Simulation summary

* Zn3YN3 [P6_3/mmc], Si atom occupying a N lattice site (Si_N) (6-fold site), doped with 4.17% silicon: r2SCAN lattice constant a 3.424 Å, lattice constant c 17.38 Å, change in volume per atom 2.389 %
* AgCo2Rh [P3m1], Ni atom occupying a Co lattice site (Ni_Co) (next to 9 Co and 3 Rh), 1 of 18 replaced: r2SCAN (remark: doubtful: the cells may differ in a second way, such as a distortion that only some of them made, so their differences needn't come from the stated change) lattice constant a 2.675 Å, lattice constant c 8.609 Å, mean distance from the doped site to its 12 nearest neighbours 2.584 Å, change in volume per atom 0.213 %
* Sc3Ga3Al2N8 [Cmm2]: r2SCAN lattice constant a 6.507 Å, lattice constant b 6.522 Å, lattice constant c 9.213 Å
* wolframite indium orthotantalate [P2/c], Co atom occupying a Ta lattice site (Co_Ta), 1 of 4 replaced: HSE06 lattice constant a 4.790 Å, lattice constant b 5.748 Å, lattice constant c 5.140 Å, mean distance from the doped site to its 6 nearest neighbours 1.879 Å, change in volume per atom -2.290 %